Computed values

According to LDA, Si₂V₃W (space group Fmm2) (remark: doubtful: it includes the strain energy of another functional's geometry) has an energy of formation of -0.39 eV per atom.
According to mBEEF, NiAu2Zn (space group Fm-3m) has an energy of formation of -0.13 eV per atom.
At the HSE06 level, AcAgOSe (space group P4/nmm) shows an energy of formation of -2.14 eV per atom.
According to PBEsol, AgPd₄SnZn₂ (space group P4/mmm) has an energy of formation of -0.42 eV per atom.
At the r2SCAN-L level, Ag₃RuY₄ (space group P4/mmm) shows an energy of formation of -0.32 eV per atom.
At the PBEsol level, BaLa3Pd (space group Pm-3m) shows an energy of formation of -0.09 eV per atom.
According to PET-OMat-S (machine-learned potential), AsBaK (space group F4̄3m) has an energy of formation of -0.76 eV per atom.
At the r2SCAN level, In4Sb3P (space group P-43m) shows an energy of formation of -0.24 eV per atom.
At the LDA level, GaInY₂ (space group Amm2) (remark: doubtful: it includes the strain energy of another functional's geometry) shows an energy of formation of -0.61 eV per atom.
At the PET-OMat-S (machine-learned potential) level, GaLuSe₂ (space group R3̄m) shows an energy of formation of -1.23 eV per atom.
At the MS-PBEl level, Ga2AlB2As5 (space group Cm) shows an energy of formation of -0.15 eV per atom.
At the WC level, InMoTi₂ (space group P4/mmm) shows an energy of formation of -0.28 eV per atom.